We ran DFT-PBEsol on a (100) slab of Th2NBiO (I-4m2, no. 119) (d_slab = 4.1 Å) and found that its ionization potential is 2.57 eV.
When a (11-20) slab of BeZn3S2Se2 (R3m, no. 160) (d_slab = 9.5 Å) is calculated with DFT-PBEsol, the ionization potential is 5.90 eV.
When a (010) slab of Tl2ZrSe3 (P2_1/m, no. 11) (d_slab = 4.0 Å) is calculated with HSE03, the ionization potential is 5.85 eV.
We ran DFT-r2SCAN on a (010) slab of Cd2ZnS2Te (Imm2, no. 44) (d_slab = 6.3 Å) and found that its ionization potential is 5.30 eV.
When a sheet of SiP (R3m) (1 layer) is calculated with HSE12, the ionization potential is 6.60 eV.
When a (11-20) slab of Ta2VO6 (P-31m, no. 162) (d_slab = 5.2 Å) is calculated with HSE12s, the ionization potential is 4.85 eV.
We ran HISS+SOC on an atomically thin sheet of beta-CuI (P-3m1, no. 164) (1 layer thick) and found that its ionization potential is 5.67 eV. As measured, CuI (F-43m) has an ionisation energy of 5.2 eV.
When a (11-20) slab of GeHfO3 (R3m, no. 160) (d_slab = 8.6 Å) is calculated with DFT-HSE06, the ionization potential is 6.40 eV.
When a (100) slab of AgZnVO4 (I-4, no. 82) (d_slab = 7.6 Å) is calculated with DFT-PBEsol, the ionization potential is 6.86 eV.
We ran HSE06+D3(BJ) on an atomically thin sheet of ordered W0.75Mo0.25S2 (Pm, no. 6) (1 layer thick) and found that its ionization potential is 6.17 eV.
We ran SCAN on a (110) slab of InAlAsSb (Pmn2_1, no. 31) (d_slab = 3.7 Å) and found that its ionization potential is 5.40 eV.
When the (001) surface of Cs5AuBr4 (I4/mmm) (18.0 Å film) is calculated with HSE12, the ionization potential is 5.00 eV.
When a (010) slab of GaO (Immm, no. 71) (d_slab = 6.0 Å) is calculated with DFT-PBEsol, the ionization potential is 5.41 eV.
We ran DFT-r2SCAN on a (010) slab of CuCdAlS3 (Cm, no. 8) (d_slab = 5.7 Å) and found that its ionization potential is 5.31 eV.
When the Se_I defect in a sheet of CaTlTeI (substituted fraction x = 1/9) is calculated with DFT-PBEsol (remark: doubtful), the ionization potential is 5.90 eV.
We ran PBEsol+D3(BJ) on a (010) slab of NaHClBr (Cm, no. 8) (d_slab = 8.8 Å) and found that its ionization potential is 6.65 eV.
We ran r²SCAN+D3(BJ)-ATM on a (100) slab of ordered Hg0.75Zn0.25Te (I-42m, no. 121) (d_slab = 16.0 Å) and found that its ionization potential is 5.30 eV.
When the Te_S[0] defect in a sheet of InGaSTe (periodic cell with 36 atoms) is calculated with r²SCAN+D4 (remark: doubtful), the ionization potential is 6.18 eV.
When Se substituting for Br in a sheet of CdMn2Br6 (1 in 24) is calculated with GAM, the ionization potential is 5.94 eV.
When a (010) slab of Mg2Ta2O7 (P-1, no. 2) (d_slab = 5.1 Å) is calculated with TASK, the ionization potential is 7.04 eV.
We ran DFT-r2SCAN on the (11-20) surface of SrMgIrO6 (P312) (10.4 Å film) and found that its ionization potential is 5.36 eV.
When a (11-20) slab of Ca4N2ClI (R-3m, no. 166) (d_slab = 9.2 Å) is calculated with DFT (LDA), the ionization potential is 3.15 eV.
We ran DFT-r2SCAN on a (010) slab of ordered GaAs0.5Sb0.5 (Pmn2_1, no. 31) (d_slab = 16.7 Å) and found that its ionization potential is 4.85 eV.
When a neutral Al-on-Ga antisite in a sheet of GaAlSe3 (30-atom cell) is calculated with DFT-PBEsol (remark: doubtful), the ionization potential is 6.24 eV.
We ran DFT-HSE06 on the (100) surface of FrNa2SbS4 (I-42m) (3.7 Å film) and found that its ionization potential is 6.28 eV.
We ran DFT-PBEsol on a (010) slab of Ag2HgSnS3Te (Cm, no. 8) (d_slab = 8.2 Å) and found that its ionization potential is 5.79 eV.
We ran TASK on a (11-20) slab of ordered Mg0.5Hg0.5S (R-3m, no. 166) (d_slab = 3.9 Å) and found that its ionization potential is 6.48 eV.
When a (11-20) slab of Li3CuCl4 (R3m, no. 160) (d_slab = 3.8 Å) is calculated with DFT-HSE06, the ionization potential is 7.06 eV.
When a (100) slab of ScInZnSe3 (P2_1/m, no. 11) (d_slab = 14.6 Å) is calculated with DFT-PBEsol, the ionization potential is 4.88 eV.
When the (11-20) surface of Ga3N2P (P3m1) (6.8 Å film) is calculated with HSE12, the ionization potential is 5.81 eV.
We ran DFT-HSE06 on a (11-20) slab of SnGe3S2Se2 (R3m, no. 160) (d_slab = 9.8 Å) and found that its ionization potential is 4.75 eV.
We ran DFT (LDA) on a (100) slab of CsRbOsO4 (I-4, no. 82) (d_slab = 16.6 Å) and found that its ionization potential is 4.32 eV.